Simulation summary

compound & space group & case & functional & remark & result \\
\hline
Pt2GeSi & Pmc21 & (010) surface, 12.0 Å film & DFT-r2SCAN & - & average nearest-neighbour interatomic distance 2.424 angstrom; slab thickness between the outermost nuclei 10.71 angstrom; min. internuclear distance 2.330 angstrom \\
Bi₇La₃(100) surface & Cmmm & film thickness 9.7 Å & DFT-r2SCAN & - & average nearest-neighbour interatomic distance 3.271 angstrom; slab thickness between the outermost nuclei 8.293 angstrom; min. internuclear distance 3.037 angstrom \\
Ir₂TaTi(110) surface & P4/mmm & film thickness 10.2 Å & DFT-r2SCAN & - & average nearest-neighbour interatomic distance 2.633 angstrom; slab thickness between the outermost nuclei 8.796 angstrom; min. internuclear distance 2.516 angstrom \\
NbNiO₄(100) surface & I4₁md & film thickness 9.8 Å & DFT-PBEsol & - & average nearest-neighbour interatomic distance 1.883 angstrom; slab thickness between the outermost nuclei 9.028 angstrom; min. internuclear distance 1.830 angstrom \\
Pd₂Te(001) surface & I4/mmm & film thickness 8.2 Å & DFT-r2SCAN & - & average nearest-neighbour interatomic distance 2.599 angstrom; slab thickness between the outermost nuclei 6.010 angstrom; min. internuclear distance 2.572 angstrom \\
CuPd₂Hf(110) surface & P4/mmm & film thickness 9.4 Å & DFT-r2SCAN & - & average nearest-neighbour interatomic distance 2.658 angstrom; slab thickness between the outermost nuclei 7.195 angstrom; min. internuclear distance 2.629 angstrom \\
PbTi2O5 & Pmmn & (100) surface, 5.6 Å film & DFT-HSE06 & - & average nearest-neighbour interatomic distance 1.858 angstrom; slab thickness between the outermost nuclei 4.457 angstrom; min. internuclear distance 1.660 angstrom \\
SnZnCoRh(110) surface & F4̄3m & film thickness 8.6 Å & DFT-PBEsol & - & average nearest-neighbour interatomic distance 2.564 angstrom; slab thickness between the outermost nuclei 6.880 angstrom; min. internuclear distance 2.495 angstrom \\
PdRbF₆ & - & (112̄0)-oriented slab, ca. 8 Å thick, in the ordered crystal's own setting, outermost F sites occupied by Cl & DFT-PBEsol & - & average nearest-neighbour interatomic distance 2.109 angstrom; distance between the outermost atomic planes 7.851 angstrom; minimum distance d_min from a substitution site to any atom in the rest of the slab 2.246 angstrom \\
NbZrO₄(001) surface & C2/m & film thickness 19.2 Å & DFT-r2SCAN & - & average nearest-neighbour interatomic distance 1.954 angstrom; slab thickness between the outermost nuclei 17.48 angstrom; min. internuclear distance 1.807 angstrom \\
orthorhombic SnSrO₃(001) surface & Pnma & film thickness 8.6 Å & DFT-HSE06 & - & average nearest-neighbour interatomic distance 2.101 angstrom; slab thickness between the outermost nuclei 7.712 angstrom; min. internuclear distance 1.935 angstrom \\
W₃Fe(110) surface & Fm3̄m & film thickness 6.5 Å & DFT-PBEsol & - & average nearest-neighbour interatomic distance 2.605 angstrom; slab thickness between the outermost nuclei 4.280 angstrom; min. internuclear distance 2.577 angstrom \\
NiRhCaSi₂(100) surface & I4̄m2 & film thickness 4.0 Å & DFT-r2SCAN & - & average nearest-neighbour interatomic distance 2.407 angstrom; slab thickness between the outermost nuclei 2.547 angstrom; min. internuclear distance 2.244 angstrom \\
AlCuPtMn(110) surface & F4̄3m & film thickness 4.2 Å & DFT-PBEsol & - & average nearest-neighbour interatomic distance 2.547 angstrom; slab thickness between the outermost nuclei 2.528 angstrom; min. internuclear distance 2.530 angstrom \\
IrCaSr₂(010) surface & Pnma & film thickness 9.7 Å & DFT-r2SCAN & - & average nearest-neighbour interatomic distance 2.949 angstrom; slab thickness between the outermost nuclei 8.169 angstrom; min. internuclear distance 2.848 angstrom \\
In₂Pt & - & (101)-oriented slab, about 11 Å thick, with cadmium in place of the outermost indium & DFT-PBEsol & - & average nearest-neighbour interatomic distance 2.737 angstrom; distance between the outermost atomic planes 9.101 angstrom; minimum distance d_min from a substitution site to any atom in the rest of the slab 2.708 angstrom \\
ordered GeS₀.₅Te₀.₅ & Pmc2₁ & isolated sheet, 4L & r2SCAN+rVV10 & - & average nearest-neighbour interatomic distance 2.498 angstrom; distance between the outermost atomic planes 19.49 angstrom; average interlayer spacing 5.597 angstrom \\
PdScMg₂(110) surface & F4̄3m & film thickness 9.4 Å & DFT-r2SCAN & - & average nearest-neighbour interatomic distance 2.700 angstrom; slab thickness between the outermost nuclei 9.149 angstrom; min. internuclear distance 2.597 angstrom \\
CrV₁₁(010) surface & Cmmm & film thickness 18.8 Å & DFT-r2SCAN & - & average nearest-neighbour interatomic distance 2.510 angstrom; slab thickness between the outermost nuclei 16.67 angstrom; min. internuclear distance 2.431 angstrom \\
NiCoMo(112̄0) surface & P3m1 & film thickness 5.2 Å & DFT-PBEsol & - & average nearest-neighbour interatomic distance 2.387 angstrom; slab thickness between the outermost nuclei 3.702 angstrom; min. internuclear distance 2.344 angstrom \\
TaHf₂S₄Se₂ & C2/m & isolated sheet, 2L & r2SCAN+D3(BJ) & - & average nearest-neighbour interatomic distance 2.526 angstrom; distance between the outermost atomic planes 9.337 angstrom; average interlayer spacing 6.072 angstrom \\
NbHf₂C₃(001) surface & I4/mmm & film thickness 6.8 Å & DFT-r2SCAN & - & average nearest-neighbour interatomic distance 2.230 angstrom; slab thickness between the outermost nuclei 4.548 angstrom; min. internuclear distance 2.186 angstrom \\
VCrIrSi & F-43m & (110) surface, 4.1 Å film & DFT-PBEsol & doubtful & average nearest-neighbour interatomic distance 2.417 angstrom; slab thickness between the outermost nuclei 2.257 angstrom; min. internuclear distance 2.356 angstrom \\
BiSnAg₂Au₂(100) surface & I4mm & film thickness 8.3 Å & DFT-r2SCAN & - & average nearest-neighbour interatomic distance 2.830 angstrom; slab thickness between the outermost nuclei 6.788 angstrom; min. internuclear distance 2.783 angstrom \\
Mg5La6Ag & Cmmm & (100) surface, 8.2 Å film & DFT-r2SCAN & - & average nearest-neighbour interatomic distance 3.303 angstrom; slab thickness between the outermost nuclei 5.809 angstrom; min. internuclear distance 3.055 angstrom \\
MoRuGe4 & P21/m & (100) surface, 12.6 Å film & DFT-r2SCAN & - & average nearest-neighbour interatomic distance 2.554 angstrom; slab thickness between the outermost nuclei 11.62 angstrom; min. internuclear distance 2.504 angstrom \\
ZnZr₂Si(010) surface & Amm2 & film thickness 9.5 Å & DFT-r2SCAN & - & average nearest-neighbour interatomic distance 2.594 angstrom; slab thickness between the outermost nuclei 7.783 angstrom; min. internuclear distance 2.433 angstrom \\
HgCd₂SeTe₂(010) surface & Cmc2₁ & film thickness 11.7 Å & DFT-HSE06 & - & average nearest-neighbour interatomic distance 2.685 angstrom; slab thickness between the outermost nuclei 9.740 angstrom; min. internuclear distance 2.533 angstrom \\
SrPdZnGa2 & I-4m2 & (100) surface, 8.7 Å film & DFT-r2SCAN & - & average nearest-neighbour interatomic distance 2.632 angstrom; slab thickness between the outermost nuclei 7.115 angstrom; min. internuclear distance 2.502 angstrom \\
MgB4 & Pnma & (001) surface, 14.8 Å film & DFT-r2SCAN & - & average nearest-neighbour interatomic distance 1.821 angstrom; slab thickness between the outermost nuclei 13.35 angstrom; min. internuclear distance 1.624 angstrom \\
Mo₄V₅(110) surface & I4/mmm & film thickness 19.3 Å & DFT-r2SCAN & - & average nearest-neighbour interatomic distance 2.603 angstrom; slab thickness between the outermost nuclei 17.29 angstrom; min. internuclear distance 2.559 angstrom \\
Co₅FeMn₆(001) surface & Immm & film thickness 5.9 Å & DFT-PBEsol & - & average nearest-neighbour interatomic distance 2.372 angstrom; slab thickness between the outermost nuclei 3.989 angstrom; min. internuclear distance 2.314 angstrom \\